First-principles data

Compound & Symmetry & Method & Result \\
\hline
praseodymium bismuthide (PrBi) & P4/mmm & r2SCAN+rVV10 & interband part of Im ε(ω) at a photon energy of 0.5 eV 41; interband part of Im ε(ω) at a photon energy of 0.75 eV 28; interband part of Im ε(ω) at a photon energy of 1 eV 27; interband part of Im ε(ω) at a photon energy of 1.25 eV 23; interband part of Im ε(ω) at a photon energy of 1.5 eV 20; interband part of Im ε(ω) at a photon energy of 2 eV 19 \\
SrRh2Zn3 & P6/mmm & r2SCAN & interband part of Im ε(ω) at a photon energy of 3 eV 12; interband part of Im ε(ω) at a photon energy of 5 eV 4.4 \\
CrB-type calcium monosilicide & - & r2SCAN & interband part of Im ε(ω) at a photon energy of 3 eV 11; interband part of Im ε(ω) at a photon energy of 5 eV 7.1 \\
La3RhGa3Ge2 & P-62m & r2SCAN & interband part of Im ε(ω) at a photon energy of 3 eV 20; interband part of Im ε(ω) at a photon energy of 5 eV 7.0 \\
Hf4PtZn3 & Pmm2 & r2SCAN & interband part of Im ε(ω) at a photon energy of 0.5 eV 85; interband part of Im ε(ω) at a photon energy of 0.75 eV 60; interband part of Im ε(ω) at a photon energy of 1 eV 41; interband part of Im ε(ω) at a photon energy of 1.25 eV 28; interband part of Im ε(ω) at a photon energy of 1.5 eV 22; interband part of Im ε(ω) at a photon energy of 2 eV 12 \\
BaNbRuAs2 & I-4m2 & r2SCAN & interband part of Im ε(ω) at a photon energy of 0.5 eV 30; interband part of Im ε(ω) at a photon energy of 0.75 eV 19; interband part of Im ε(ω) at a photon energy of 1 eV 17; interband part of Im ε(ω) at a photon energy of 1.25 eV 19; interband part of Im ε(ω) at a photon energy of 1.5 eV 13; interband part of Im ε(ω) at a photon energy of 2 eV 13 \\
AgSb2Se4 & C2/m & r2SCAN+rVV10 & interband part of Im ε(ω) at a photon energy of 0.5 eV 9.3; interband part of Im ε(ω) at a photon energy of 0.75 eV 4.2; interband part of Im ε(ω) at a photon energy of 1 eV 2.7; interband part of Im ε(ω) at a photon energy of 1.25 eV 2.8; interband part of Im ε(ω) at a photon energy of 1.5 eV 3.4; interband part of Im ε(ω) at a photon energy of 2 eV 8.7 \\
Ti2Co2Ag & P4/mbm & r2SCAN & interband part of Im ε(ω) at a photon energy of 0.5 eV 83; interband part of Im ε(ω) at a photon energy of 0.75 eV 55; interband part of Im ε(ω) at a photon energy of 1 eV 36; interband part of Im ε(ω) at a photon energy of 1.25 eV 30; interband part of Im ε(ω) at a photon energy of 1.5 eV 29; interband part of Im ε(ω) at a photon energy of 2 eV 23 \\
RhGeS3 & P21/m & r2SCAN+rVV10 & interband part of Im ε(ω) at a photon energy of 0.5 eV 4.5; interband part of Im ε(ω) at a photon energy of 0.75 eV 8.0; interband part of Im ε(ω) at a photon energy of 1 eV 7.6; interband part of Im ε(ω) at a photon energy of 1.25 eV 9.3; interband part of Im ε(ω) at a photon energy of 1.5 eV 17; interband part of Im ε(ω) at a photon energy of 2 eV 15 \\
SrRuIrB2 & I-4m2 & r2SCAN & interband part of Im ε(ω) at a photon energy of 0.5 eV 0.04; interband part of Im ε(ω) at a photon energy of 0.75 eV 1.8; interband part of Im ε(ω) at a photon energy of 1 eV 7.2; interband part of Im ε(ω) at a photon energy of 1.25 eV 4.0; interband part of Im ε(ω) at a photon energy of 1.5 eV 5.4; interband part of Im ε(ω) at a photon energy of 2 eV 8.2 \\
β-MgAgSb & P4/nmm & r2SCAN & interband part of Im ε(ω) at a photon energy of 3 eV 26; interband part of Im ε(ω) at a photon energy of 5 eV 6.4 \\
GaAl5 & Cmmm & r2SCAN & interband part of Im ε(ω) at a photon energy of 0.5 eV 191; interband part of Im ε(ω) at a photon energy of 0.75 eV 80; interband part of Im ε(ω) at a photon energy of 1 eV 36; interband part of Im ε(ω) at a photon energy of 1.25 eV 22; interband part of Im ε(ω) at a photon energy of 1.5 eV 25; interband part of Im ε(ω) at a photon energy of 2 eV 32 \\
LaPt3Sn & I4mm & r2SCAN & interband part of Im ε(ω) at a photon energy of 0.5 eV 55; interband part of Im ε(ω) at a photon energy of 0.75 eV 37; interband part of Im ε(ω) at a photon energy of 1 eV 35; interband part of Im ε(ω) at a photon energy of 1.25 eV 36; interband part of Im ε(ω) at a photon energy of 1.5 eV 27; interband part of Im ε(ω) at a photon energy of 2 eV 21 \\
YNi3P2 & C2/m & r2SCAN & interband part of Im ε(ω) at a photon energy of 3 eV 10; interband part of Im ε(ω) at a photon energy of 5 eV 7.8 \\
Nb4Rh5In & P4/mmm & r2SCAN & interband part of Im ε(ω) at a photon energy of 3 eV 18; interband part of Im ε(ω) at a photon energy of 5 eV 14 \\
BaNiAl6 & P4/mmm & r2SCAN & interband part of Im ε(ω) at a photon energy of 0.5 eV 48; interband part of Im ε(ω) at a photon energy of 0.75 eV 40; interband part of Im ε(ω) at a photon energy of 1 eV 27; interband part of Im ε(ω) at a photon energy of 1.25 eV 22; interband part of Im ε(ω) at a photon energy of 1.5 eV 19; interband part of Im ε(ω) at a photon energy of 2 eV 19 \\
Zr3Al5 & I4/mmm & r2SCAN & interband part of Im ε(ω) at a photon energy of 3 eV 17; interband part of Im ε(ω) at a photon energy of 5 eV 13 \\
ordered In0.125Ga0.75Al0.125 & Amm2 & r2SCAN & interband part of Im ε(ω) at a photon energy of 3 eV 5.3; interband part of Im ε(ω) at a photon energy of 5 eV 1.5 \\
FeNi5Cu2 & I4/mmm & r2SCAN & interband part of Im ε(ω) at a photon energy of 3 eV 11; interband part of Im ε(ω) at a photon energy of 5 eV 5.0 \\
Sr2MgAg2Zn & Ibam & r2SCAN & interband part of Im ε(ω) at a photon energy of 3 eV 3.1; interband part of Im ε(ω) at a photon energy of 5 eV 2.7 \\
Zr2ZnAl & I4/mmm & r2SCAN & interband part of Im ε(ω) at a photon energy of 3 eV 15; interband part of Im ε(ω) at a photon energy of 5 eV 8.9 \\
SrCa2Pd2 & C2/c & r2SCAN & interband part of Im ε(ω) at a photon energy of 0.5 eV 65; interband part of Im ε(ω) at a photon energy of 0.75 eV 38; interband part of Im ε(ω) at a photon energy of 1 eV 29; interband part of Im ε(ω) at a photon energy of 1.25 eV 20; interband part of Im ε(ω) at a photon energy of 1.5 eV 15; interband part of Im ε(ω) at a photon energy of 2 eV 7.8 \\
SrIrPd2Ga4 & R-3m & r2SCAN & interband part of Im ε(ω) at a photon energy of 0.5 eV 24; interband part of Im ε(ω) at a photon energy of 0.75 eV 27; interband part of Im ε(ω) at a photon energy of 1 eV 21; interband part of Im ε(ω) at a photon energy of 1.25 eV 15; interband part of Im ε(ω) at a photon energy of 1.5 eV 23; interband part of Im ε(ω) at a photon energy of 2 eV 12 \\
Y2IrCu3Ge4 & P-4m2 & r2SCAN & interband part of Im ε(ω) at a photon energy of 0.5 eV 70; interband part of Im ε(ω) at a photon energy of 0.75 eV 50; interband part of Im ε(ω) at a photon energy of 1 eV 34; interband part of Im ε(ω) at a photon energy of 1.25 eV 24; interband part of Im ε(ω) at a photon energy of 1.5 eV 19; interband part of Im ε(ω) at a photon energy of 2 eV 15 \\